| Crystal | Case | Functional | Remark | log10(k/s⁻¹) from the adsorbed state at 250 °C |
|---|---|---|---|---|
| amorphous SiO2 film surface with an areal OH density of 4.1/nm² | reaction O-[C3H9Si]* + AlEt3 → O-AlEt2* + [C3H9Si]Et (AlEt3 = triethylaluminium) at a full inhibitor layer of (dimethylamino)trimethylsilane (bound by SiMe3(NMe2) + H* → SiC3H9* + C2H7N; 2.8 per nm²), surface cell area 1.45 nm², p = 10 Pa | transition-state theory on HSE06-D3(BJ)//r2SCAN+rVV10 | not checked against measurements; one patch of a glass that a learned potential made; the slab has a lower form; with estimated vibrations | -9.7 |